Calculated properties

SiH3(NMe2) adsorbed on α-cristobalite SiO2(101) with 4.9 single silanols per nm², 0.61 intact molecules per nm² by r2SCAN+rVV10 (remark: this method missed its lab check) => adsorption energy E_ads (negative = exothermic) -0.72 eV